{"compound": "ordered Hf₀.₁₂₅Zr₀.₁₂₅Ti₀.₇₅Si", "space_group": "Cmmm", "method": "WC", "remark": "doubtful: it includes the strain energy of another functional's geometry", "energy of mixing from HfTi3Si4 and ZrTi3Si4 in the Pmmm structure [meV/atom]": -0.003}